Calculated properties

Formula  Space group  System  Functional  Result
AlIn6P5As2  #160  Si_In defect (site 3 of 6), doped with 16.7% silicon  DFT-PBE  cell length a 4.195 angstrom; c lattice constant 70.36 angstrom; avg. dopant–NN distance (4 neighbors) 2.446 angstrom; relative change in mean atomic volume -3.460 %
ordered In0.5Al0.5P  #1  Pb_Al defect (site 4 of 4), 1 out of 8  DFT-PBE  cell length a 4.091 angstrom; unit-cell edge length b 9.137 angstrom; c lattice constant 10.80 angstrom; avg. dopant–NN distance (4 neighbors) 2.700 angstrom; relative change in mean atomic volume 2.905 %